With CCSD(T)//ωB97X-D3(BJ), we obtain for SiH3O⁻ formation via Si atom loss upon electron attachment to gas-phase Si(OSiH3) (remark: not checked against measurements) a thermochemical onset at 0 K of 1.96 eV.